When an isolated system of one neutral copper atom and one neutral cesium atom (most stable electronic state found, plus sign indicates excess positive charge on the Cs side) is calculated with scalar-relativistic r2SCAN, the dipole moment at a separation of 2.4 Å is 7.18 D.
When the removal of one surface atom as SiCl(g) on Si₀.₅Ge₀.₅(100)-(2×1), with one H on each dimer atom, after replacing 3.3 H per nm² by Cl (surface unit cell of 1.23 nm²) is calculated with r2SCAN+rVV10 (remark: not checked against measurements; an upper bound; one random arrangement of the alloy), the E_rem, lowest value among the sites found, any ligands sourced from the surface is 5.77 eV.
We ran rev-vdW-DF2 on one zirconium atom incorporated on the scandium sublattice of Al₃Sc at 0.2 Å below the Al/Sc-terminated (111) face and found that its z(Zr) − z(top atoms of clean surface) is -0.34 Å, its shift of Zr from its lattice site is 0.10 Å, its Zr–Al nearest-neighbour distance is 2.78 Å, its Bader effective charge of Zr is 0.76 e and its largest atomic displacement in the host lattice is 0.03 Å.
When the gas-phase reaction ZnH(SiH3) → Zn + SiH4 is calculated with transition-state theory on ωB97M(2)//PBE0-D3(BJ) (remark: not checked against measurements), the log10 of the high-pressure-limit rate constant in s⁻¹ at 200 °C is -17.2, the log10 of the high-pressure-limit rate constant in s⁻¹ at 300 °C is -11.8 and the log10 of the high-pressure-limit rate constant in s⁻¹ at 400 °C is -8.0.
We ran rev-vdW-DF2 on AlHI₂ adsorbed on θ-CuAl₂(001) with Al termination and found that its shortest bond between an Al atom of the adsorbate and an Al atom of the surface is 2.56 Å, its shortest interfacial H–Al bond, adsorbate H to surface Al is 1.76 Å, its shortest interfacial I–Al bond, adsorbate I to surface Al is 3.13 Å, its intra-adsorbate Al–H bond length is 1.73 Å and its intra-adsorbate Al–I bond length is 2.59 Å.
We ran ωB97M-V//ωB97X-D3(BJ) on the gas-phase dissociation PMe2(NCO)⁺ → PMe2 + NCO⁺ (remark: not checked against measurements) and found that its dissociation energy at 0 K is 7.37 eV.
We ran harmonic transition-state theory on rev-vdW-DF2 on the splitting of MoO(OH)* into MoO* and OH* on the tetragonal MoSi₂(112) surface with silicon as the outermost layer (remark: this method missed its lab check on barriers) and found that its log10 k_fwd (s⁻¹) at 200 °C is 2.7, its log10 k_fwd (s⁻¹) at 300 °C is 4.3, its log10 k_fwd (s⁻¹) at 400 °C is 5.5 and its log10 of the reverse rate constant in s⁻¹ at 300 °C, per site at unit coverages is 2.1.
When gaseous Ti(OiPr) (name: isopropoxotitanium) is calculated with B2GP-PLYP-D3(BJ)//ωB97X-D3(BJ) (remark: not checked against measurements), the anion vertical detachment energy is 0.75 eV.
When gaseous Mo(CO)4(PH3)⁻ (doublet, anion of: tetracarbonyl(phosphine)molybdenum) is calculated with ωB97X-D3(BJ), the shortest center-to-ligand Mo-C distance is 1.927 Å, the center-to-ligand d_max(Mo–C) is 2.023 Å, the interatomic distance d(Mo-P) is 2.415 Å, the minimum C-Mo-C angle is 91 degrees, the widest C–Mo–C angle is 165 degrees and the smallest angle subtended at molybdenum by its carbon and phosphorus neighbours is 88 degrees.
We ran HSE06 (partly with r2SCAN force constants) + T-matrix and Boltzmann transport on Pb on In's site in zinc-blende InP (space group F-43m) (charge +1, no free-carrier scattering, 1e20 defects/cm³) (remark: the same calculation in r2SCAN missed its lab check on dopants that give free carriers; the defect's scattering is probably a little low) and found that its phonon thermal conductivity at 300 K with defect-induced force-constant changes but no mass difference is 62.2 W/(m K).
We ran B3LYP-D4/C-PCM with 12 explicit outer waters on [TiCl(H₂O)₅]²⁺(aq) (octahedral, S = 1/2) and found that its average Ti–Cl bond length is 2.337 Å, its average Ti–OH₂ bond length is 2.095 Å, its number of solute–outer water hydrogen bonds with the solute as donor is 10 and its total number of HBs accepted from the outer solvating waters is 0.00.
We ran LAK on r2SCAN geometries on an O atom (bonded to 2 In, 1 Ga and 1 Zn; 3.20 Å from the defect) at an O vacancy holding one H (charge -1; as H on metal; the missing O was bonded to 2 In and 1 Ga; nearest metals Ga at 1.6 Å, In at 1.9 Å, In at 2.3 Å, In at 3.2 Å and Zn at 3.3 Å) in amorphous In-Ga-Zn oxide (In:Ga:Zn = 1:2:1) (remark: such values missed their lab check; a learned potential made the glass; metals trap two of the electrons, and in HSE06 such forms are almost never as stable as charge +1) and found that its oxygen-17 quadrupolar coupling C_Q is 3.18 MHz.